[HSE06 hybrid DFT] AlSb₀.₇₄₅As₀.₂₅₅ (F-43m, No. 216), disordered solid solution: bandgap Eg (VBM → CB at L) = 2.02 eV
[HSE06 hybrid DFT] In₀.₃₇₈Al₀.₆₂₂Sb (F-43m, No. 216), disordered solid solution: bandgap Eg (VBM → CB at L) = 1.56 eV, band gap from the valence band maximum to the conduction band edge near k = (0.39, 0.39, 0.39) = 1.65 eV, band gap from the valence band maximum to the conduction band edge near k = (0.89, 0, 0) = 1.70 eV
[HSE06 hybrid DFT] ZnGeAs0.5P1.5 (I-42d), random alloy: Eg to the CB edge at the BZ-boundary k-point (0.5, 0.5, 0) = 1.83 eV
[HSE06 hybrid DFT] CaSn₀.₇₅Zr₀.₂₅O₃ (Pnma, No. 62), disordered solid solution: band gap from the valence band maximum to the conduction band edge near k = (0, 0.28, 0) = 5.07 eV
[HSE06 hybrid DFT] Hf₀.₆₅Zr₀.₃₅Se₃ (P2₁/m, No. 11), disordered solid solution: Eg to the CB edge at the BZ-boundary k-point (0.5, 0, −0.5) = 1.04 eV, Eg to the CB edge at the BZ-boundary k-point (0, 0, 0.5) = 1.32 eV
[HSE06 hybrid DFT] BaMo0.75W0.25O4 (I41/a), random alloy: Eg to the CB edge at the BZ-boundary k-point (0, 0, 1) = 5.74 eV, band gap from the valence band maximum to the conduction band edge near k = (0.38, 0.36, 1) = 5.79 eV, band gap from the valence band maximum to the conduction band edge near k = (0.3, 0.06, 1) = 5.85 eV
[HSE06 hybrid DFT] Cu2CdSnTe3.6S0.4 (I-42m), random alloy: Eg to the CB edge at the BZ-boundary k-point (0.5, 0.5, 0) = 0.77 eV
[HSE06 hybrid DFT] MgGe0.875Si0.125As2 (I-42d), random alloy: Eg to the CB edge at the BZ-boundary k-point (0.5, 0.5, 0) = 1.85 eV
[HSE06 hybrid DFT] Mo₀.₉₄₃W₀.₀₅₇Se₂ (R3m, No. 160), disordered solid solution: band gap from the valence band maximum to the conduction band edge near k = (0.33, 0.33, 0.25) = 1.51 eV
[HSE06 hybrid DFT] SnSe₀.₅Te₀.₅ (Pnma, No. 62), disordered solid solution: band gap from the valence band maximum to the conduction band edge near k = (0, 0.32, 0) = 1.00 eV, band gap from the valence band maximum to the conduction band edge near k = (0, 0.3, 0.24) = 1.09 eV, band gap from the valence band maximum to the conduction band edge near k = (0, 0.22, 0) = 1.22 eV, band gap from the valence band maximum to the conduction band edge near k = (0, 0.43, 0.1) = 1.26 eV
[HSE06 hybrid DFT] Al₂.₅In₁.₅C₃ (R-3m, No. 166), disordered solid solution: Eg to the CB edge at the BZ-boundary k-point (0.5, 0, 0.5) = 1.78 eV
[HSE06 hybrid DFT] Cu₂CdSnTe₃S (I-42m, No. 121), disordered solid solution: Eg to the CB edge at the BZ-boundary k-point (0.5, 0.5, 0) = 0.89 eV
[HSE06 hybrid DFT] ZnSn₀.₈₇₅Si₀.₁₂₅P₂ (I-42d, No. 122), disordered solid solution: band gap from the valence band maximum to the conduction band edge near k = (0.07, 0, 1) = 1.95 eV, Eg to the CB edge at the BZ-boundary k-point (0.5, 0.5, 0) = 1.98 eV
[HSE06 hybrid DFT] Ti₀.₆₄₁Zr₀.₃₅₉S₂ (P-3m1, No. 164), disordered solid solution: band gap from the valence band maximum to the conduction band edge near k = (0, 0.35, 0.33) = 1.23 eV
[HSE06 hybrid DFT] GaTe₀.₁₁₄Se₀.₈₈₆ (P6₃/mmc, No. 194), disordered solid solution: M-point conduction band edge relative to the VBM = 1.85 eV, energy separation between the VBM and the lowest conduction band at the K point = 2.08 eV
[HSE06 hybrid DFT] Cd₀.₁₂₅Zn₀.₈₇₅GeP₂ (I-42d, No. 122), disordered solid solution: Eg to the CB edge at the BZ-boundary k-point (0.5, 0.5, 0) = 2.01 eV
[HSE06 hybrid DFT] B₀.₉₆₇Ga₀.₀₃₃P (P6₃mc, No. 186), disordered solid solution: M-point conduction band edge relative to the VBM = 1.87 eV
[HSE06 hybrid DFT] Ba₄Nb₀.₂₅Ta₁.₇₅O₉ (P6₃/m, No. 176), disordered solid solution: energy gap to the conduction band edge at the Γ point = 5.67 eV
[HSE06 hybrid DFT] Ba3V1.5Nb0.5O8 (R-3m), random alloy: band gap from the valence band maximum to the conduction band edge near k = (0.42, 0, 0.93) = 5.50 eV, energy gap to the conduction band edge at the Γ point = 5.67 eV, Eg to the CB edge at the BZ-boundary k-point (0, 0.5, 1) = 5.68 eV
[HSE06 hybrid DFT] B₀.₉₃₃Ga₀.₀₆₇P (P6₃mc, No. 186), disordered solid solution: M-point conduction band edge relative to the VBM = 1.85 eV
[HSE06 hybrid DFT] Ga₀.₈₈₉Al₀.₁₁₁Sb (F-43m, No. 216), disordered solid solution: bandgap Eg (VBM → CB at L) = 1.12 eV, band gap from the valence band maximum to the conduction band edge near k = (0.39, 0.39, 0.39) = 1.18 eV, band gap from the valence band maximum to the conduction band edge near k = (0.89, 0, 0) = 1.42 eV
[HSE06 hybrid DFT] Sr0.25Ba0.75Bi2Ta2O9 (I4/mmm), random alloy (remark: The cell didn't keep the structure that is given, since the atoms of one kind of site moved 0.51 Å together, so its values are those of a distorted form): Eg to the CB edge at the BZ-boundary k-point (0, 0, 1) = 3.75 eV
[HSE06 hybrid DFT] Y₀.₁In₀.₉TaO₄ (P2/c, No. 13), disordered solid solution: Eg to the CB edge at the BZ-boundary k-point (0, 0.5, 0) = 5.62 eV, energy gap to the conduction band edge at the Γ point = 5.64 eV, band gap from the valence band maximum to the conduction band edge near k = (0.28, 0.37, −0.37) = 5.68 eV, band gap from the valence band maximum to the conduction band edge near k = (0.28, 0.48, −0.26) = 5.70 eV
[HSE06 hybrid DFT] Cd0.375Zn0.625GeP2 (I-42d), random alloy: Eg to the CB edge at the BZ-boundary k-point (0.5, 0.5, 0) = 1.94 eV
[HSE06 hybrid DFT] Sc₃.₇₅As₀.₂₅C₃ (I-43d, No. 220), disordered solid solution: band gap from the valence band maximum to the conduction band edge near k = (0.44, 0.02, 0) = 1.34 eV, band gap from the valence band maximum to the conduction band edge near k = (0.31, 0.14, 0) = 1.40 eV, band gap from the valence band maximum to the conduction band edge near k = (0.74, 0.26, 0.26) = 1.40 eV, band gap from the valence band maximum to the conduction band edge near k = (0.92, 0.08, 0.08) = 1.42 eV
[HSE06 hybrid DFT] Mo₀.₈₉₇W₀.₁₀₃S₂ (R3m, No. 160), disordered solid solution: band gap from the valence band maximum to the conduction band edge near k = (0.18, 0.18, 0) = 1.51 eV
[HSE06 hybrid DFT] Y1.5Sc4.5WO12 (R-3), random alloy: band gap from the valence band maximum to the conduction band edge near k = (0.33, 0.5, 0.05) = 4.72 eV, band gap from the valence band maximum to the conduction band edge near k = (0.53, 0.27, 0.07) = 4.77 eV, Eg to the CB edge at the BZ-boundary k-point (0, 1, 0.5) = 4.81 eV, band gap from the valence band maximum to the conduction band edge near k = (0.47, −0.4, 0.17) = 4.89 eV
[HSE06 hybrid DFT] Cu₂Zn₀.₅Mg₀.₅SiS₄ (Pmn2₁, No. 31), disordered solid solution: band gap from the valence band maximum to the conduction band edge near k = (0, 0, 0.4) = 3.12 eV, band gap from the valence band maximum to the conduction band edge near k = (0, 0, 0.22) = 3.23 eV
[HSE06 hybrid DFT] Ge₀.₈₆₇Zn₀.₁₃₃Te (R3m, No. 160), disordered solid solution: band gap from the valence band maximum to the conduction band edge near k = (0.37, 0, 0.44) = 1.17 eV, Eg to the CB edge at the BZ-boundary k-point (0, 0, 1.5) = 1.33 eV, band gap from the valence band maximum to the conduction band edge near k = (0, 0, 1.2) = 1.56 eV
[HSE06 hybrid DFT] Ca₀.₁Sr₀.₉MoO₄ (I4₁/a, No. 88), disordered solid solution: band gap from the valence band maximum to the conduction band edge near k = (0.35, 0.54, 0) = 5.52 eV
[HSE06 hybrid DFT] MoS₁.₈₇₉Te₀.₁₂₁ (R3m, No. 160), disordered solid solution: band gap from the valence band maximum to the conduction band edge near k = (0.34, 0.33, 0.5) = 1.46 eV, band gap from the valence band maximum to the conduction band edge near k = (0.18, 0.18, 0) = 1.49 eV
[HSE06 hybrid DFT] Cu₂SiSe₁.₈₇₅S₁.₁₂₅ (Cc, No. 9), disordered solid solution: Eg to the CB edge at the BZ-boundary k-point (0, 1, 0) = 2.00 eV, band gap from the valence band maximum to the conduction band edge near k = (0.6, 0, −0.59) = 2.14 eV, Eg to the CB edge at the BZ-boundary k-point (0.5, 0.5, −0.5) = 2.23 eV